{"compound": "monoclinic Ru₆PdNiSi₄", "space_group": "Pm, no. 6", "system": "(001) in-plane biaxial strain of -1.5%", "method": "PBE", "density of states N(E) averaged over approximately EF ± 0.4 eV [states/eV per atom]": 0.803, "strain energy [meV/atom]": 5.540, "⟨σ∥⟩ (tension positive) [GPa]": -4.485}
{"compound": "rhombohedral ordered In₁.₅Ga₀.₅O₃", "space_group": "R3, no. 146", "system": "-2.4% [0001] uniaxial strain", "method": "PBE", "lattice parameter along the a axis [Å]": 5.473, "lattice parameter c [Å]": 14.06, "density [g/cm3]": 6.968, "average nearest-neighbor distance ⟨dNN⟩ [Å]": 2.067, "shortest O–neighbor distance in the first coordination shell [Å]": 1.990, "longest O bond length in the first coordination shell [Å]": 2.294}
{"compound": "chalcopyrite magnesium silicon phosphide", "system": "(001) in-plane biaxial strain of +3%", "method": "PBE", "lattice parameter along the a axis [Å]": 5.919, "lattice parameter c [Å]": 9.766, "density [g/cm3]": 2.220, "average nearest-neighbor distance ⟨dNN⟩ [Å]": 2.351, "shortest Si–neighbor distance in the first coordination shell [Å]": 2.270, "longest Si bond length in the first coordination shell [Å]": 2.270, "measured": "unstrained MgSiP2 (chalcopyrite, I-42d): a = 5.72, c = 10.12 Å (298 K), density 2.296 g/cm³ (X-ray)"}
{"compound": "Fe2Co3Pt3", "space_group": "P-4m2", "method": "PET-OMat-S (machine-learned potential)", "K0 [GPa]": 97}